Computed values

clean W(110) surface, reaction MoCp2H2 → MoH(C5H5)2* + H* (MoCp2H2 = bis(cyclopentadienyl)dihydridomolybdenum) at a full inhibitor layer of butanethiol (bound by BuSH → C4H9* + S* + ½ H2; 2.7 per nm²), 1.48 nm² of surface per supercell by r2SCAN+rVV10 (remark: a spectator ligand has slipped on or left its metal; an unconfirmed saddle; the inhibitors move aside, over an unknown barrier) -> q$_{B}$(reacting W, TS) from Bader charge analysis 0.36 e, q$_{B}$(reacting Mo, TS) from Bader charge analysis 1.19 e, q$_{B}$(reacting H, TS) from Bader charge analysis -0.38 e